Ga2LaSr (space group P21/m, No. 11); hybrid DFT (HSE06) (remark: doubtful: it includes the strain energy of another functional's geometry); formation energy -0.57 eV/atom